When the band of the Si-O stretch of OH bonded to Si (mixed with the bend of OH bonded to Si; motion of the slab's own bonds; the higher in wavenumber of 2 such; 2 modes per cell) at the reacting site after the step O-H* + SiMe3(OMe) → O-SiMe2(OMe)* + CH4 on Q³ α-cristobalite SiO₂(101) surface (4.9 SiOH nm⁻²) (computational cell 1.6 nm² in area) is calculated with rev-vdW-DF2 (remark: the product may have lower forms), the avg. bond length (stretching bonds) is 1.630 Å. We ran r2SCAN+rVV10 on the band of the symmetric Hf-N stretch of N bonded to two C and Hf (mixed with the rock of CH3 bonded to N; symmetric N-C stretch of CH3 bonded to N; one mode per cell) at the reacting site after the step O-H* + Hf(NMe2)4 → O-Hf(NMe2)3* + HNMe2 on β-phase Si₃N₄ (0001) surface with areal densities of 6.0 OH/nm² and 6.0 NH/nm² (computational cell 1.5 nm² in area) (remark: the product may have lower forms) and found that its avg. bond length (stretching bonds) is 2.013 Å and its Cartesian spring constant between the bonded atoms along the internuclear axis is 19.9 eV/Å². We ran r2SCAN+rVV10 on the band of the W-F stretch of F bonded to W (mixed with the bend of OH bonded to two Zn; the lower in wavenumber of 2 such; 2 modes per cell) at the reacting site after the step O-H* + WF6 → O-WF5* + HF on a-InGaZnO₄ (6.9 OH/nm²) (computational cell 1.2 nm² in area) (remark: one small patch, and a learned potential made the glass; the product may have lower forms) and found that its avg. bond length (stretching bonds) is 1.903 Å, its Cartesian spring constant between the bonded atoms along the internuclear axis is 18.6 eV/Å² and its contrib. of named motion to band is 46 %. When the band of the N-C stretch of CH3 bonded to N (mixed with the N-C stretch of CH2 bonded to C and N; C-C stretch of CH3 bonded to C; the higher in wavenumber of 2 such; one mode per cell) at the reacting site after the step O-H* + Hf(NEtMe)4 → O-Hf(NEtMe)3* + HNEtMe on Si(100)-(2×1), with one OH and one H on each dimer, and every OH on the same side of the row (1.2 nm² cell) is calculated with rev-vdW-DF2 (remark: the product may have lower forms), the avg. bond length (stretching bonds) is 1.460 Å.